Calculated properties

K4Na2AsBi (space group P-6m2), Sn_Bi defect, on 1 of 4 sublattice sites by DFT-HSE06 (remark: doubtful: the moment doesn't fit the electron count, so bands are partly filled on this k-mesh) -> computed energy separation between the highest filled and lowest empty states 0.000 eV, net spin magnetization integrated over the cell 1.25 Bohr magnetons, max. atomic spin moment ms 0.358 Bohr magnetons
Mg3Nb6O11 (space group P-3m1), Pd_Nb defect, on 1 of 12 sublattice sites by DFT (LDA) -> computed energy separation between the highest filled and lowest empty states 0.000 eV
Zn3V2O8 (space group Cmce), Ti substituting for Zn (site 2 of 2), 1 in 6 by DFT-HSE06 -> computed energy separation between the highest filled and lowest empty states 1.897 eV, net spin magnetization integrated over the cell 2 Bohr magnetons, max. atomic spin moment ms 0.750 Bohr magnetons
zinc molybdenum oxide (space group C2/m), F_O defect (site 3 of 5), on 1 of 16 sublattice sites by DD-PBE0 -> computed energy separation between the highest filled and lowest empty states 2.940 eV, net spin magnetization integrated over the cell 1 Bohr magnetons, max. atomic spin moment ms 0.469 Bohr magnetons